Within DFT (r2SCAN), Ca₂Rh₅InGa₂ in P4/mbm is found to have a R at λ = 450 nm of 44 %, a R at λ = 550 nm of 53 %, a R at λ = 633 nm of 55 % and a R at λ = 650 nm of 55 %.
Within DFT (r2SCAN), Pd₂Au₂Zn₃ in C2/m is found to have a R at λ = 450 nm of 54 %, a R at λ = 550 nm of 62 %, a R at λ = 633 nm of 69 % and a R at λ = 650 nm of 70 %.
Within DFT (r2SCAN), Pd₅Cu₅Au₂ in C2/m is found to have a R at λ = 450 nm of 54 %, a R at λ = 550 nm of 60 %, a R at λ = 633 nm of 63 % and a R at λ = 650 nm of 64 %.
Within DFT (r2SCAN), Sr2Ca2Ga3 in C2/m is found to have a R at λ = 450 nm of 54 %, a R at λ = 550 nm of 59 %, a R at λ = 633 nm of 61 % and a R at λ = 650 nm of 60 %.
Within DFT (r2SCAN), Zr2MnFe in Fm-3m is found to have a R at λ = 450 nm of 47 %, a R at λ = 550 nm of 45 %, a R at λ = 633 nm of 45 % and a R at λ = 650 nm of 46 %.
Within DFT (r2SCAN), Ag4Zn5Ga2 in C2/m is found to have a R at λ = 450 nm of 79 %, a R at λ = 550 nm of 80 %, a R at λ = 633 nm of 81 % and a R at λ = 650 nm of 80 %.
Within DFT (r2SCAN), Ca₂Ir₃InGa₄ in P4̄m2 is found to have a R at λ = 450 nm of 54 %, a R at λ = 550 nm of 58 %, a R at λ = 633 nm of 62 % and a R at λ = 650 nm of 64 %.
Within DFT (r2SCAN), BaCuZnGa in R3m is found to have a R at λ = 450 nm of 34 %, a R at λ = 550 nm of 56 %, a R at λ = 633 nm of 56 % and a R at λ = 650 nm of 54 %.
Within DFT (r2SCAN), Ca₂Pd₄CuGa₃ in P4̄m2 is found to have a R at λ = 450 nm of 53 %, a R at λ = 550 nm of 65 %, a R at λ = 633 nm of 69 % and a R at λ = 650 nm of 70 %.
Y₃Rh₂Ge₃ in Cmcm was studied in DFT (r2SCAN), where its R at λ = 450 nm equals 45 %, its R at λ = 550 nm equals 43 %, its R at λ = 633 nm equals 46 % and its R at λ = 650 nm equals 47 %.
Within DFT (r2SCAN), Mg10Zn3Ga3 in P-62m is found to have a R at λ = 450 nm of 82 %, a R at λ = 550 nm of 83 %, a R at λ = 633 nm of 81 % and a R at λ = 650 nm of 81 %.
Within DFT (r2SCAN), Nb₅Ni₄As₄ in I4/m is found to have a R at λ = 450 nm of 50 %, a R at λ = 550 nm of 52 %, a R at λ = 633 nm of 52 % and a R at λ = 650 nm of 53 %.